{"compound": "monoclinic Ge4SeTe3", "space_group": "Pm, #6", "system": "at 2 GPa", "method": "evGW0@r2SCAN", "computed band gap [eV]": 0.2}
{"compound": "LaBiS", "space_group": "P4/nmm", "system": "-1.6% biaxial strain in the (001) plane", "method": "hybrid DFT (HSE06)", "computed band gap [eV]": 0.0}
{"compound": "cubic Mn4CoCu7Al4", "space_group": "P-43m, #215", "method": "PBEsol+DMFT", "computed band gap [eV]": 0.0}
{"compound": "triclinic NaLi3O4", "space_group": "P-1, #2", "system": "P-1 ordering, 44% unlike pairs", "method": "DD-r2SCANH", "remark": "doubtful: the cells may differ in a second way, such as a distortion that only some of them made, so their differences needn't come from the stated change", "computed band gap [eV]": 6.9}
{"compound": "hexagonal Sc3Zr3VBi2", "space_group": "P-62m, #189", "method": "hybrid DFT (HSE06)", "computed band gap [eV]": 0.0}
{"compound": "In2GaTeSe2", "space_group": "Cm", "system": "-3% uniaxial strain along [100], other dimensions held", "method": "r2SCAN+D3(BJ)", "computed band gap [eV]": 1.0}
{"compound": "monoclinic AgSnBi2Te4", "space_group": "P2/m, #10", "method": "WC", "computed band gap [eV]": 0.0}
{"compound": "Hf3TiSe8", "space_group": "R-3m", "method": "BEEF-vdW", "remark": "doubtful: the gap is so narrow that the bands may be crossed or inverted", "computed band gap [eV]": 0.1}